Simulation summary

According to RPBE + transition-state theory with r²SCAN vibrations, Al$_3$Ni$_5$ [Cmmm, #65] (stoichiometric compound, cell setting with a < b) (remark: the same calculation in r2SCAN missed its lab check on diffusion in compounds; a lower path may exist) has an E$_a$ of the net-transport (non-tracer) diffusivity of Ni along b at 300 °C of 2.14 eV, a log₁₀(D$_b$ / cm² s⁻¹) for net Ni transport at 100 °C (non-tracer) of -30.5, a log₁₀(D$_b$ / cm² s⁻¹) for net Ni transport at 300 °C (non-tracer) of -20.4 and a log₁₀(D$_b$ / cm² s⁻¹) for net Ni transport at 400 °C (non-tracer) of -17.6.

According to r²SCAN + transition-state theory with r²SCAN vibrations, Ni$_2$Si [Pnma, #62] (stoichiometric compound) (remark: this method missed its lab check on diffusion in compounds; a lower path may exist) has an E$_a$ of Ni net-transport diffusivity (not tracer) at 300 °C, ∥ c of 2.00 eV, a lg D of Ni parallel to c at 100 °C, mass-transport diffusivity rather than tracer diffusivity, D in cm² s⁻¹ of -28.8, a lg D of Ni parallel to c at 300 °C, mass-transport diffusivity rather than tracer diffusivity, D in cm² s⁻¹ of -19.4, a lg D of Ni parallel to c at 400 °C, mass-transport diffusivity rather than tracer diffusivity, D in cm² s⁻¹ of -16.8, a D$_0$,c(Ni), net-transport diffusivity, not tracer of 0.01 cm²/s and a ΔV* for Ni diffusion ∥ c (net transport, not tracer) of 0.70 atomic volumes.